Task: estimate the rev-vdW-DF2 result for WSeTe in P-1 (P-1 order) (remark: doubtful: the average over energy may be far from the value at the Fermi level itself, and can even change the other way).
Answer: electronic DOS in a window of about ±0.4 eV centered on the Fermi energy 0.269 states/eV per atom

Task: estimate the mBEEF result for trigonal Ru7Ir5 in No. 156.
Answer: electronic DOS in a window of about ±0.4 eV centered on the Fermi energy 0.821 states/eV per atom

Task: estimate the SCAN+rVV10 result for trigonal PtNi6Ge4 in No. 156 (+3% [11-20]/[0001] shear strain).
Answer: electronic DOS in a window of about ±0.4 eV centered on the Fermi energy 0.573 states/eV per atom

Q: What does HSE12s+SOC give for monoclinic In2Ag6Cu3 in No. 12?
A: The electronic DOS in a window of about ±0.4 eV centered on the Fermi energy is 0.248 states/eV per atom.

Q: What does DFT-r2SCAN give for orthorhombic Co4Y2SiGe in No. 38 (ferromagnetic order)?
A: The electronic DOS in a window of about ±0.4 eV centered on the Fermi energy is 0.561 states/eV per atom, the degree of spin polarisation around E_F is -18.11 % and the largest atomic spin magnetic moment is 1.349 Bohr magnetons.

Task: estimate the DFT-r2SCAN result for Ag5PdAl9 in R3 (+3.6% biaxial strain in the (10-10) plane).
Answer: electronic DOS in a window of about ±0.4 eV centered on the Fermi energy 0.278 states/eV per atom, total energy per atom referenced to zero strain 21.28 meV/atom and average in-plane stress (tensile positive) 4.912 GPa

Task: estimate the DFT-r2SCAN result for Zr3VSi4C8 in P1.
Answer: electronic DOS in a window of about ±0.4 eV centered on the Fermi energy 0.209 states/eV per atom

Task: estimate the TM result for Ag10AlCd in C2/m (-2.25% biaxial strain in the (010) plane, other dimensions held).
Answer: electronic DOS in a window of about ±0.4 eV centered on the Fermi energy 0.276 states/eV per atom

Task: estimate the rev-vdW-DF2 result for cubic AlZnRhIr in No. 215.
Answer: electronic DOS in a window of about ±0.4 eV centered on the Fermi energy 0.308 states/eV per atom

Task: estimate the DFT (LDA) result for orthorhombic Pd5Ni5V2 in No. 47.
Answer: electronic DOS in a window of about ±0.4 eV centered on the Fermi energy 1.138 states/eV per atom

Task: estimate the DFT-r2SCAN result for NbVMo4 in P21/m (-1.2% biaxial strain in the (001) plane).
Answer: electronic DOS in a window of about ±0.4 eV centered on the Fermi energy 0.529 states/eV per atom, total energy per atom referenced to zero strain 4.980 meV/atom and average in-plane stress (tensile positive) -4.371 GPa

Q: What does r2SCAN-L give for hexagonal BiSn3Rh6Sr in No. 187?
A: The electronic DOS in a window of about ±0.4 eV centered on the Fermi energy is 0.484 states/eV per atom.

Task: estimate the DFT-r2SCAN result for tetragonal Nb12TiTa2 in No. 87 (ε_[001] = -0.75%, uniaxial).
Answer: electronic DOS in a window of about ±0.4 eV centered on the Fermi energy 1.380 states/eV per atom, total energy per atom referenced to zero strain 0.438 meV/atom and stress along the uniaxial loading direction (positive for tension) -1.107 GPa

Task: estimate the DFT-PBEsol result for MgAg2SiTeSe3 in Cc.
Answer: electronic DOS in a window of about ±0.4 eV centered on the Fermi energy 0.363 states/eV per atom and relative energy taking the Cm atomic ordering with 67% unlike-species pairs as zero 123.4 meV/atom

Q: What does BEEF-vdW give for tetragonal Zn2IrSc3 in No. 139 (+2% (001) biaxial strain, out-of-plane dimension fixed)?
A: The electronic DOS in a window of about ±0.4 eV centered on the Fermi energy is 0.638 states/eV per atom.

Q: What does OFR2 give for TaSn3Se8 in P-3m1 (on the lattice of TaSn3S8)?
A: The electronic DOS in a window of about ±0.4 eV centered on the Fermi energy is 0.187 states/eV per atom.

Q: What does DFT-PBEsol give for orthorhombic NiNb2 in No. 69 (Fmm2-ordered)?
A: The electronic DOS in a window of about ±0.4 eV centered on the Fermi energy is 0.852 states/eV per atom and the configurational energy (Fmmm ordering taken as zero) is 0.001 meV/atom.

Q: What does DFT-PBEsol give for orthorhombic AlCuAu2Te4 in No. 39?
A: The electronic DOS in a window of about ±0.4 eV centered on the Fermi energy is 0.522 states/eV per atom and the configurational energy (I-42m ordering taken as zero) is 5.394 meV/atom.

Task: estimate the DFT-r2SCAN result for BaNb5O8 in P4/m (+1.5% biaxial strain in the (001) plane).
Answer: electronic DOS in a window of about ±0.4 eV centered on the Fermi energy 0.170 states/eV per atom, total energy per atom referenced to zero strain 7.171 meV/atom and average in-plane stress (tensile positive) 5.606 GPa

Q: What does DFT-r2SCAN give for orthorhombic AgTi2 in No. 69?
A: The electronic DOS in a window of about ±0.4 eV centered on the Fermi energy is 0.730 states/eV per atom.

Q: What does DFT-PBEsol give for La2SbSe in Imma?
A: The electronic DOS in a window of about ±0.4 eV centered on the Fermi energy is 0.452 states/eV per atom and the configurational energy (R-3m ordering taken as zero) is 8.956 meV/atom.

Q: What does DFT-HSE06 give for triclinic Ir2Cu2Ag2Ni in No. 1 (ordered, space group P1, 68% unlike pairs)?
A: The electronic DOS in a window of about ±0.4 eV centered on the Fermi energy is 0.551 states/eV per atom.

Task: estimate the DFT-PBEsol result for Cu2SnTe3 in Cmc21.
Answer: electronic DOS in a window of about ±0.4 eV centered on the Fermi energy 0.332 states/eV per atom

Q: What does DFT-PBEsol give for In5Sb3S in P63/mcm?
A: The electronic DOS in a window of about ±0.4 eV centered on the Fermi energy is 0.466 states/eV per atom.

Q: What does DFT (LDA) give for cubic Bi2SnHg in No. 221?
A: The electronic DOS in a window of about ±0.4 eV centered on the Fermi energy is 0.543 states/eV per atom.

Q: What does DFT (LDA) give for trigonal Sn3Cu7Co2 in No. 156?
A: The electronic DOS in a window of about ±0.4 eV centered on the Fermi energy is 0.566 states/eV per atom, the degree of spin polarisation around E_F is -7.40 % and the largest atomic spin magnetic moment is 0.238 Bohr magnetons.

Q: What does HISS give for Ta5CoRu5Pt in Imm2?
A: The electronic DOS in a window of about ±0.4 eV centered on the Fermi energy is 0.403 states/eV per atom.

Task: estimate the DFT-HSE06 result for monoclinic Sn3TaS2Se6 in No. 10.
Answer: electronic DOS in a window of about ±0.4 eV centered on the Fermi energy 0.128 states/eV per atom

Q: What does MS-B86bl give for rhombohedral CuAgCo2 in No. 166 (moments aligned in the same direction)?
A: The electronic DOS in a window of about ±0.4 eV centered on the Fermi energy is 0.598 states/eV per atom, the degree of spin polarisation around E_F is -50.75 % and the largest atomic spin magnetic moment is 1.851 Bohr magnetons.

Q: What does DFT-r2SCAN give for orthorhombic NiCoSrP2 in No. 22 (F222-ordered)?
A: The electronic DOS in a window of about ±0.4 eV centered on the Fermi energy is 0.581 states/eV per atom, the degree of spin polarisation around E_F is -0.20 %, the largest atomic spin magnetic moment is 0.962 Bohr magnetons and the configurational energy (I-4m2 ordering taken as zero) is -1.181 meV/atom.

Task: estimate the DFT-r2SCAN result for monoclinic TaHf3S2Te5Se in No. 6 (ε_biax = +3% in the (010) plane).
Answer: electronic DOS in a window of about ±0.4 eV centered on the Fermi energy 0.384 states/eV per atom

Task: estimate the vdW-DF result for orthorhombic C3Te2 in No. 64 (at a pressure of 4 GPa).
Answer: electronic DOS in a window of about ±0.4 eV centered on the Fermi energy 0.421 states/eV per atom